Calculated properties

- bilayer of MoSSe (Se-Mo-S from the bottom) on WSe2 with its upper layer shifted 5/6 of the cell's long diagonal from AbA AbA stacking, sites lettered from the bottom, anions in capitals, strained to a common lattice, AbA BcB is at 1/3: r2SCAN+rVV10 (remark: not checked against measurements) E − E(AbA BcB) 41.94 meV per unit cell, van der Waals gap (distance between facing atomic planes) 3.632 angstrom, potential step ΔV (upper minus lower vacuum) -740.4 mV
- 2L WSe2 (R-type, midpoint of the AbA BcB → AbA CaC path), biaxial strain ε = -1%, site order: bottom to top, uppercase = anion: r2SCAN+rVV10 (remark: not checked against measurements) E − E(AbA BcB) 13.75 meV per unit cell, van der Waals gap (distance between facing atomic planes) 3.396 angstrom
- bilayer of H-WSTe (Te-W-S from the bottom) on WSe2 in AbA AbA stacking, stacking notation starts at the bottom, capitals mark anions, common in-plane lattice imposed on the layers: HSE06-D3(BJ) on r2SCAN+rVV10 geometries (remark: not checked against measurements; sensitive to the layer spacing, which this method didn't relax) E − E(AbA BcB) 131.94 meV per unit cell
- stack of two identically oriented 1H-MoSe2 monolayers with no lateral offset, biaxial strain ε = +1%, site order: bottom to top, uppercase = anion: HSE06-D3(BJ) on r2SCAN+rVV10 geometries (remark: not checked against measurements; sensitive to the layer spacing, which this method didn't relax) E − E(AbA BcB) 139.44 meV per unit cell
- 2L MoS2 (R-type, midpoint of the AbA BcB → AbA CaC path), biaxial strain ε = -2%, site order: bottom to top, uppercase = anion: rev-vdW-DF2 (remark: not checked against measurements; sensitive to the choice of valence shells) E − E(AbA BcB) 14.89 meV per unit cell, van der Waals gap (distance between facing atomic planes) 3.168 angstrom
- bilayer of WSSe (Se-W-S from the bottom) on WSe2 midway between AbA BcB and AbA CaC stacking, stacking notation starts at the bottom, capitals mark anions, common in-plane lattice imposed on the layers: r2SCAN+rVV10 (remark: not checked against measurements) E − E(AbA BcB) 13.50 meV per unit cell, van der Waals gap (distance between facing atomic planes) 3.409 angstrom, potential step ΔV (upper minus lower vacuum) -701.3 mV
- a bilayer of WSSe (S-W-Se from the bottom) on MoSSe (S-Mo-Se from the bottom) midway between AbA BcB and AbA CaC stacking, sites lettered from the bottom, anions in capitals, strained to a common lattice: r2SCAN+rVV10 (remark: not checked against measurements) E − E(AbA BcB) 16.46 meV per unit cell, van der Waals gap (distance between facing atomic planes) 3.306 angstrom, potential step ΔV (upper minus lower vacuum) 1414.5 mV
- a bilayer of H-MoSTe (Te-Mo-S from the bottom) on WSe2 in AbA AbA stacking, sites lettered from the bottom, anions in capitals, strained to a common lattice: optB86b-vdW (remark: not checked against measurements; sensitive to the choice of valence shells) E − E(AbA BcB) 65.50 meV per unit cell, van der Waals gap (distance between facing atomic planes) 3.973 angstrom
- parallel bilayer of WS2 on MoS2 midway between AbA BcB and AbA CaC stacking, stacking notation starts at the bottom, capitals mark anions, common in-plane lattice imposed on the layers: HSE06-D3(BJ) on r2SCAN+rVV10 geometries (remark: not checked against measurements; sensitive to the layer spacing, which this method didn't relax) E − E(AbA BcB) 24.26 meV per unit cell
- parallel bilayer of H-MoTe2 midway between AbA BcB and AbA CaC stacking, biaxial strain ε = -1%, site order: bottom to top, uppercase = anion: LDA (remark: not checked against measurements) E − E(AbA BcB) 24.66 meV per unit cell, van der Waals gap (distance between facing atomic planes) 3.541 angstrom
- bilayer of MoSSe (S-Mo-Se from the bottom) on MoSSe (Se-Mo-S from the bottom) midway between AbA BcB and AbA CaC stacking, anion positions in capital letters, lowest atomic plane first: r2SCAN+rVV10 (remark: not checked against measurements) E − E(AbA BcB) 15.84 meV per unit cell, van der Waals gap (distance between facing atomic planes) 3.171 angstrom
- bilayer of WSSe (Se-W-S from the bottom) on WSSe (S-W-Se from the bottom) midway between AbA BcB and AbA CaC stacking, anion positions in capital letters, lowest atomic plane first: rev-vdW-DF2 (remark: not checked against measurements; sensitive to the choice of valence shells) E − E(AbA BcB) 14.41 meV per unit cell, van der Waals gap (distance between facing atomic planes) 3.345 angstrom